Simulation summary

Calculations on AgIrYCa (P4mm, No. 99) with DFT-r2SCAN yield a width of the hyperbolic region of 0.00 eV and a mean interband ε″ (800–2500 nm) of 29. Calculations on SnIn₄LaS₈ (R3m, No. 160) with r²SCAN+rVV10 yield a width of the hyperbolic region of 0.17 eV and a mean interband ε″ (800–2500 nm) of 1.2.